Crystal & Functional & Lattice parameter a [Å] & measured \\
\hline
jacobsite (Fe2MnO4) & BLYP & 8.533 & a = 8.56 Å (H1_1 (spinel type), diffraction) \\
CoSb3 skutterudite & BEEF-vdW & 9.185 & a = 9.039 Å (skutterudite, 298 K) \\